Computed values

When H scission step SiH3OC(CH3)(CHC(CH3)(O))* → SiH2OC(CH3)(CHC(CH3)(O))* + H* on the (100) facet of Rh is calculated with harmonic transition-state theory on rev-vdW-DF2 (remark: this method missed its lab check on barriers; it probably has a faster way to split; no saddle, as the path falls straight to the products; a reactant or product has no intact minimum; further bonds break past the saddle), the log10 of the site-normalized backward rate constant in s⁻¹ at unit coverages, 300 °C is -9.2.

When a Br atom (bonded to Al of the surface; accepting an H bond from O) of reacted HBr (split into Br (on Al) and H (on O)) on hydroxylated (1-102) surface of α-Al2O3 with OH coverages of 4.1 nm⁻² (terminal) and 4.1 nm⁻² (bridging) (adsorption density 0.82 nm⁻²) is calculated with r²SCAN+rVV10 (remark: other products may be lower), the adsorbate–surface Br–Al bond length is 2.44 angstrom, the H···acceptor distance of the hydrogen bond accepted from O is 2.22 angstrom and the vertical distance above the highest heavy atom of the adsorbate-free surface is 0.7 angstrom.

We ran r²SCAN+rVV10 on the reaction O-H* + AlMe3 → O-AlMe2* + CH4 (first ligand exchange) on hydroxylated rutile-phase SnO2(110) bearing 4.7 terminal and 4.7 bridging OH groups per nm² (lateral cell area of 1.29 nm²) (remark: this method missed its lab check on barriers; other bonds change too; sensitive to the slab's thickness) and found that its activation barrier relative to the adsorbed state is 0.10 eV, its energy of the transition state above the separated reactants is -1.25 eV, its E_a,rev (from adsorbed products) is 1.95 eV and its overall reaction barrier, maximum energy rise from any state to a subsequent state, including product desorption is 0.20 eV.

When N2O adsorbed on Ge(100)-(2×1), with one OH and one H on each dimer, and every OH on the same side of the row (coverage 0.78 per nm², reacted: split into N2 (unbound) and O (on Ge), 1 N-O bond opened) is calculated with rev-vdW-DF2//r²SCAN+rVV10 (remark: not checked against measurements; other products may be lower), the adsorption energy of the reacted state relative to the gas-phase molecule (negative if exothermic) is -3.00 eV.

When CN adsorbed on the Al/Ru-terminated RuAl(110) surface is calculated with rev-vdW-DF2, the net charge of the adsorbed species by Bader analysis is -1.24 e, the ΔWF on adsorption, 1.01 nm² per adsorbate is 0.16 eV and the top harmonic vibrational frequency of the adsorbed species is 1560 cm-1.

When one Si atom on free-standing graphene with one N_4V_2 centre (a divacancy whose 4 rim atoms are N) is calculated with HSE06-D3(BJ) on r²SCAN+rVV10 geometries (remark: barely checked against measurements), the adsorption energy at the most favorable site (isolated-atom reference, positive if exothermic) is 6.62 eV and the ΔE_trap at the deepest site (relative to a pristine-sheet adatom, negative if trapped) is -6.08 eV.

When F on O's site in amorphous Ga-Zn oxide (Ga:Zn = 1:1) (at an O site originally bonded to Ga at 1.85 Å, Ga at 1.86 Å, Ga at 1.87 Å) is calculated with DD-PBE0 (remark: a learned potential made the glass; not checked against measurements; one site in one model; the ion has left its site, so it's more like an interstitial near a neutral vacancy; includes a lasting rearrangement of the glass), the trap depth E_c − E_t (+/-) is 0.30 eV.

We ran HSE06 ΔSCF on r²SCAN+rVV10 geometries on a C atom (bonded to 2 O and C) of intact adsorbed CF3COOH on bare anatase TiO2(101) (coverage 0.86 per nm²) (remark: its lab check passed, but had no case like this; less sure, as electrons probably drifted into a level that the hole pulls down) and found that its C 1s BE (vs. E_vac of the adsorbate-free surface, one-point calibration to experiment) is 295.50 eV.